Calculated properties

r2SCAN gives the magnesium–nitrogen complex (Mg_B–N_B) in h-boron nitride [P63/mmc] (defect charge -1, lattice constants taken from experiment) (remark: such values missed their lab check) a ΔE_B(N 1s) w.r.t. perfect bulk (initial-state approx., 1 atom, 3.2 Å from defect center) of 0.35 eV.
HISS predicts that substitutional mercury on the tin site in rutile tin dioxide (net spin moment: 1 μB for charge +1, 2 μB for charge 0) (remark: such barriers missed their lab check, and real ones can be far lower) has a classical activation energy for electron capture at charge +1, from the CC diagram of 0.74 eV, a Marcus-theory energy barrier to electron capture, initial charge +1 of 1.05 eV, a ΔE_b for hole capture, q = 0 (classical, from potential energy curves along the configuration coordinate) of 0.00 eV and a Marcus barrier for valence-band hole capture by the 0 charge state of 0.00 eV.
PBEsol on HSE06 geometries predicts that the aluminum–vacancy complex (Al_Zr–v_O) in HZO [Pc] (polar orthorhombic phase, Hf and Zr in alternate (001) planes, charge 0, spin 1/2, on the O site with 2 Hf and 2 Zr at a mean 2.19 Å, about C1 symmetry, nucleus: Hf with 6 O at 2.03 to 2.23 Å, 3.52 Å from the atom with the most spin) has a N↑ − N↓ in the atom's Voronoi cell of 0.182 electrons.
r2SCAN predicts that an O atom (bonded to 3 Ga; 2.76 Å from the defect) at an O vacancy holding one H (charge -1; as H on metal; the missing O was bonded to 3 Ga; nearest metals Ga at 1.9 Å, Ga at 1.9 Å, Ga at 2.0 Å, Ga at 2.6 Å and Ga at 3.2 Å) in amorphous Ga2O3 (remark: not checked against measurements; a learned potential made the glass; metals trap two of the electrons; without the cell's charged background, about 0.2 eV higher per unit of positive charge; with the core hole its sign may differ) has an initial-state O 1s core-level shift (CLS) from the mean O binding energy in the defect-free film of -0.02 eV and an initial-state ΔBE(O 1s) vs. the same atom without the defect of 0.10 eV.
HSE06 on r2SCAN geometries predicts that an O atom (bonded to 1 In, 1 Ga and 2 Zn; 2.92 Å from the defect) at interstitial H (charge -1; as H on metal; nearest metals Zn at 1.7 Å, Zn at 1.8 Å, Ga at 3.1 Å, Zn at 3.1 Å and Ga at 3.2 Å) in amorphous multicomponent oxide with In, Ga and Zn cations in a mole ratio of 3:2:1 (remark: such values missed their lab check; a learned potential made the glass; usually not the lowest form at this charge) has a ¹⁷O quadrupolar coupling constant C_Q of 1.79 MHz.
HSE06 on r2SCAN geometries predicts that an O atom (neighbours Ga at 1.92 Å (which has 4 O), Zn at 2.00 Å (4 O), Zn at 2.01 Å (4 O), Zn at 2.15 Å (4 O); 3.04 Å from the defect) at an O vacancy (charge 0; the missing O was bonded to 2 Ga and 1 Zn; nearest metals Ga at 1.7 Å, Zn at 1.9 Å, Ga at 2.9 Å, Ga at 3.0 Å and Ga at 3.6 Å) in amorphous Ga-Zn mixed oxide with a molar Ga-to-Zn ratio of 1:1 (remark: such values missed their lab check; a learned potential made the glass; includes a lasting rearrangement of the glass) has a ¹⁷O quadrupolar coupling constant C_Q of 3.14 MHz and a quadrupole asymmetry parameter η of 0.78.
PBEsol ΔSCF on r2SCAN+rVV10 geometries predicts that a surface O atom (bonded to 3 Zn, and to In of the adsorbate; level with the adsorbate-free surface's top heavy atom; one of 2 alike) beside the adsorbed product of the step O-H* + O-InMe2* → (O)2InMe* + CH4 (earlier: InMe3 binds at O-H and loses Me as CH4) on hydroxylated wurtzite ZnO(0001) with a bridging OH density of 5.6 × 10¹⁴ cm⁻² (adsorbed at an areal density of 0.92/nm²) (remark: its lab check passed, but had no case like this; the slab has an unscreened polarization field; the slab's own field lowers the top's lines by roughly 0.2 eV against the substrate's; the product may have lower forms) has an O 1s BE (vs. E_vac of the adsorbate-free surface, one-point calibration to experiment) of 532.54 eV and a XPS chemical shift of O 1s from the substrate component of -0.99 eV.
HSE06 on r2SCAN geometries gives a Zn atom (neighbours O at 2.01, 2.08, 2.11, 2.13, 2.18 and 2.43 Å; nearest metal Ga at 2.77 Å; 3.75 Å from the defect) at an O vacancy (charge +2; the missing O was bonded to 3 In; nearest metals In at 2.5 Å, In at 2.6 Å, In at 3.0 Å, Zn at 3.2 Å and Zn at 3.4 Å) in amorphous In-Ga-Zn oxide (In:Ga:Zn = 3:1:2) (remark: such values missed their lab check; a learned potential made the glass) a ⁶⁷Zn NMR quadrupolar coupling parameter C_Q of 14.6 MHz and a quadrupole asymmetry parameter η of 0.65.
DD-PBE0 on HSE06 geometries gives the sulfur–zirconium complex (S_N–Zr_Al) in wurtzite aluminum nitride (charge +1, spin 1/2, about Cs symmetry, nucleus: Al with 4 N at 1.86 to 1.90 Å, 3.23 Å from the atom with the most spin, mean of 2 alike) (remark: the isotropic part lacks core polarization) an isotropic component of the aluminum-27 hyperfine interaction of 6.52 MHz and a b(²⁷Al) = (A_∥ − A_iso)/2 of 0.86 MHz.
LAK on r2SCAN geometries predicts that an In atom (bonded to 6 O at 2.07 to 2.53 Å) in amorphous multicomponent oxide with In, Ga and Zn cations in a mole ratio of 3:1:1 (no defects, quench #6) (remark: such values missed their lab check, which had only other elements; a learned potential made the glass) has a quadrupole coupling constant C_Q of ¹¹⁵In of -237 MHz.
DD-RSH-CAM gives W on Nb's site in ferroelectric LiNbO3 [R3c] (remark: spin-orbit coupling matters here, and is left out; less sure for a partly filled d or f shell; a charge may not be stable) a (0/-) thermodynamic transition level below the conduction band edge of 1.08 eV.
PBEsol ΔSCF on r2SCAN+rVV10 geometries predicts that an F atom (bonded to W; F-W 1.83 Å; one of 4 alike) of intact adsorbed WF6 on fluorinated m-HfO2(-111) slab with 18.3 F atoms per nm² of surface (adsorbed at an areal density of 0.76/nm²) (remark: its lab check passed, but had no case like this; the surface is metastable, as it has a lower form; a bond of the surface opens) has a F 1s BE (vs. E_vac of the adsorbate-free surface, one-point calibration to experiment) of 693.15 eV.
r2SCAN on HSE06 geometries predicts that Cl on O's site next to a vacancy of O in monoclinic ZrO2 [P21/c] (charge +2, spin 1/2, on the O site with 3 Zr at a mean 2.09 Å and the O site with 3 Zr at a mean 2.09 Å, about C1 symmetry, nucleus: O with 4 Zr at 2.09 to 2.27 Å, 2.09 Å from the atom with the most spin) has a ¹⁷O quadrupole coupling constant of -0.76 MHz and a N↑ − N↓ in the atom's Voronoi cell of 0.011 electrons.
B2GP-PLYP-D3(BJ)//ωB97X-D3(BJ) gives gaseous Sb(NEtMe)2(OH) (name: bis(ethylmethylamido)(hydroxo)antimony) (remark: not checked against measurements; the ion is at best metastable) an electron affinity E(optimized neutral) − E(optimized anion) of -0.10 eV and a vertical detachment energy (VDE) of the anion of 1.19 eV.
r2SCAN predicts that B on C's site next to vanadium (V, which isn't a vacancy) on Si's site in 4H-SiC [P63mc] (in its lowest form at each charge) (remark: not checked against measurements) has an algebraically smallest eigenvalue of P_ij, the elastic dipole tensor, in the 0 charge state (positive if the crystal expands) of 2.5 eV, a median of the three elastic dipole tensor eigenvalues for the defect with charge 0 (positive when the crystal tends to expand) of 12.0 eV and a highest principal component of the elastic dipole tensor, P_max (charge state 0, positive for expansion of the host) of 12.0 eV.
PBEsol on rescaled r2SCAN geometries predicts that a free-standing 0.72 nm thick (110) film of ScAl [Pm-3m] (3 atomic layers, 300 K, current along [1-10]) (remark: not checked against measurements) has a conductance per unit width in the ballistic limit (Fermi energy shifted by -0.2 eV) of 5.72 G₀/nm, a conductance per unit width in the ballistic limit (Fermi energy shifted by -0.1 eV) of 5.87 G₀/nm, a conductance per unit width in the ballistic limit (Fermi energy shifted by +0.1 eV) of 5.11 G₀/nm and a conductance per unit width in the ballistic limit (Fermi energy shifted by +0.2 eV) of 5.51 G₀/nm.
r2SCAN on r2SCAN+rVV10 geometries predicts that a substrate-free ZrO2 film 6 cation layers thick, cut parallel to the (-111) plane of the monoclinic P21/c crystal (with 2 H2O taken up on each face, doped with 1 Si for Zr per 44 Å² cell, dopants in the outermost cation layer) (remark: not checked against measurements; includes a lasting rearrangement of the host; sensitive to the arrangement of H) has a ΔE_vac(doped) − ΔE_vac(undoped) with ΔE_vac taken as dopant-side face minus far face of 0.76 eV.
LAK with a full core hole on r2SCAN geometries gives an O atom (neighbours Ga at 1.89 Å (which has 4 O), Ga at 1.91 Å (4 O), Ga at 1.98 Å (4 O); 1.68 Å from the defect) at an O vacancy (charge +2; the missing O was bonded to 1 In and 2 Ga; nearest metals Ga at 1.6 Å, Ga at 2.1 Å, In at 2.3 Å, In at 3.3 Å and Zn at 3.6 Å) in amorphous InGaZnO4 generated with a cooling rate of 270 K/ps (1 eV broadening, energies calibrated against the measured ZnO peak) (remark: such values missed their lab check; a learned potential made the glass; includes a lasting rearrangement of the glass) an onset energy of the oxygen K-edge NEXAFS spectrum at the 0.25 Mb level of 532.32 eV, a centroid energy of the O K-edge absorption spectrum between 528 and 548 eV of 538.30 eV, an E_peak (O K-edge XAS, peak 1 of 2) of 535.1 eV and an O K-edge absorption peak energy (2nd of 2 peaks) of 542.6 eV.
HSE06-D3(BJ)//r2SCAN+rVV10 gives the etch step (*Si)2SiI2 → the surface without it + SiI2(g) (SiI2 leaving; once the site has reacted with 1 HI) on H-Si(111) surface with each top Si atom singly terminated (A_cell = 1.15 nm²) (remark: not checked against measurements; the product is barely a minimum) a reaction energy to the adsorbed final state, before desorption of 2.47 eV.
ωB97M-V/SMD//B3LYP-D4 predicts that the aqueous cleavage of the Zr-O bond of ZrF3-OZr(OH)3 (a cluster model of ZrO2) by acid hydrolysis with H3O⁺ (3 further explicit waters, etchant at 1 mol/L, hydrolysis) (remark: this method missed its lab check; the metal has fewer neighbors than in many solids, so may react far more easily than its film; the metal may hold too few waters; ωB97M-V's barriers on metals are below measured ones; forms with a further bridge, which can be much lower, were left out) has an electronic part (gas phase) of the Gibbs activation barrier at 25 °C of 62.1 kJ mol⁻¹, an implicit-solvent correction to the activation free energy at 25 °C of 8.3 kJ mol⁻¹, a ZPE correction to the activation free energy at 25 °C of -9.7 kJ mol⁻¹, a thermal contribution to the activation enthalpy (excluding zero-point energy) at 25 °C of -0.9 kJ mol⁻¹ and an entropy term (-TΔS) of the free energy barrier at 25 °C of -0.2 kJ mol⁻¹.
harmonic transition-state theory on RPBE//rev-vdW-DF2 gives the reaction cyclo[CH(SiCl3)CHCHCHCH]* → (Cp)* + SiCl3* on Si/Ti-terminated Ti5Si3(0001) (remark: the program warned about an electronic state; only an estimate, as no saddle converged; further bonds break past the saddle) a 200 °C forward rate constant, log10(k/s⁻¹) of 6.2, a 300 °C forward rate constant, log10(k/s⁻¹) of 7.5, a 400 °C forward rate constant, log10(k/s⁻¹) of 8.4, a lg(k_rev/s⁻¹) at 300 °C, site-normalised, unit coverages of -10.6 and a log10 of the probability of reaction per surface impingement from the gas at 300 °C of -6.7.
HSE06 on r2SCAN geometries gives an O atom (bonded to 3 In and 1 Zn; 3.62 Å from the defect) at an O vacancy holding two H (charge 0; as two H on metals; the missing O was bonded to 2 Ga and 1 Zn; nearest metals Ga at 1.6 Å, Ga at 2.1 Å, Zn at 2.1 Å, Ga at 3.2 Å and In at 3.5 Å) in amorphous multicomponent oxide with In, Ga and Zn cations in a mole ratio of 10:1:1 (remark: such values missed their lab check; a learned potential made the glass; includes a lasting rearrangement of the glass) a ¹⁷O quadrupolar coupling constant C_Q of 1.44 MHz.
ωB97M-V//r2SCAN+rVV10 gives the reaction MeOH → OMe* + H* (dissociative adsorption) on rutile TiO2 (110) with no adsorbates (in-plane supercell area 1.15 nm²) (remark: r2SCAN+rVV10 missed its lab check on barriers; sensitive to the slab's thickness) an E_a from the adsorbed state of 0.30 eV, an apparent barrier referenced to separated reactants of -1.07 eV and a reverse barrier of 0.53 eV.
r2SCAN ΔSCF on r2SCAN+rVV10 geometries gives a Cl atom (bonded to Hf, and to Ru of the surface; one of 2 alike) of intact adsorbed HfCp2Cl2 on clean Ru(0001) (adsorbed at an areal density of 0.99/nm²) (remark: its lab check passed, but had no case like this; partly dissociated, with a bond stretched by over 18%) a Cl 2p3/2 BE (vs. E_F, one-point calibration to experiment) of 198.76 eV.
PBEsol gives interphase-boundary diffusion of Pb along coincidence-matched Rh(111)/Al-terminated α-Al2O3(0001) (3:1 supercell match, relative rotation 30°, with the strain (-2.2% and -2.2%) applied to Al2O3) (remark: the same calculation in r2SCAN missed its lab check; an idealized interface; the cell's two interfaces act on each other across the thin layer) a relative energy of substitutional Pb, referenced to the most stable Pb state there of 0.00 eV and an energy of the Pb–vacancy complex on Rh sites above the most stable Pb configuration there of 0.39 eV.
r2SCAN molecular dynamics predicts that the recoil ejection of Mg from the surface of initially bare MgO(100), then modified (O replaced by 2 F: 11.4 per nm²) (kick along the outward normal to the Mg atom, which has 5 Mg-F bonds to the surface and lies 0.45 Å below the highest atom, 1.41 nm² cell at 0 K) (remark: not checked against measurements) has an E_th for recoil ejection of 15.5 eV and a ratio of the threshold recoil energy T_th to the fixed-atom removal energy E_rem of 1.11.
r2SCAN+rVV10 gives a neutral Al atom on Si's site in clean Si(001)-2×1 terminated by a monolayer of Ge (in-plane supercell area 2.36 nm²) an avg. Al-host bond length (Al in atomic layer 2) of 2.49 Å, a mean Al–host bond distance at a third-layer site between the dimer rows of 2.45 Å, a mean Al–host bond length at a layer-3 site under a dimer row of 2.67 Å, an average Al bond length to host neighbours, layer 4 (between dimer rows) of 2.45 Å, an average Al–host bond length, fourth atomic layer, beneath a dimer row of 2.46 Å and a d_avg of the Al–host bonds with Al in atomic layer 6 of 2.42 Å.
PBEsol gives W/Rh(111) (single W adatom, 0.25 ML O) (remark: the same calculation in r2SCAN+rVV10 missed its lab check on metal adatoms; a lower site may have been missed; the adatom is metastable, as it's lower once it enters or rearranges the surface; the added element's arrangement is assumed) an E_ad, free-atom reference (negative for exothermic adsorption) of -5.979 eV.
r2SCAN+rVV10 predicts that layered hexagonal (held flat) GaN with Gd on 33.3% of the cation sites (clamped to the wurtzite phase's (0001) plane at +1% biaxial strain, one quasi-random Ga32Gd16N48 cell) (remark: not checked against measurements) has an energy relative to the wurtzite film of 317.3 meV per formula unit.
r2SCAN gives interfacial diffusion of P at the Mo(110)/TiN(111) coincidence interface with Ti-terminated TiN (14:13 supercell match, relative rotation 0.8°, with the strain (0.2% and -2.7%) applied to TiN) (remark: this method missed its lab check; an idealized interface) a Q = E_f + E_m along [-111] (E_f = 0 if no defect must form) of 3.45 eV, a Q = E_f + E_m along [1-12] (E_f = 0 if no defect must form) of 3.45 eV, an activation energy difference relative to bulk diffusion, along the easiest direction of -0.59 eV and a difference between grain-boundary and bulk activation energies plus segregation energy (lowest-barrier direction) of -1.49 eV.
B3LYP-D4/C-PCM predicts that the first transition state in the aqueous cleavage of the Si-O bond of SiF3-OSn(OH)3 (a cluster model of a silicate of Sn) by water (3 further explicit waters, in pure water, associative path; at this point: Si-O forms) has a d(Si–O) for the bond to the leaving group of 1.581 Å, a modulus of the imaginary frequency ω_i of 171 cm^-1, an internuclear distance of the nascent Si–O bond of 2.264 Å and an angle between the incoming and leaving groups at the reaction center of 85 degrees.
r2SCAN+rVV10 gives Co/ML-WSe2 (single adatom) at 3% biaxial tension (remark: this method missed its lab check on metal adatoms; one such structure, met by chance) an E_ads relative to the isolated atom, incorporated or surface-restructured configuration of -2.365 eV.